Q: What does PBEsol on HSE06 geometries give for a vacancy of Si next to interstitial H in zinc-blende SiGe (F-43m) (an ordered alloy, charge -1, spin 1, about C3v symmetry, nucleus: Ge with 4 Si at 2.40 Å, 4.06 Å from the atom with the most spin, mean of 3 alike) (remark: the isotropic part lacks core polarization)?
A: The isotropic ⁷³Ge hyperfine constant is -3.61 MHz and the ⁷³Ge anisotropic hf coupling A_aniso (A∥ = A_iso + 2A_aniso) is -0.69 MHz.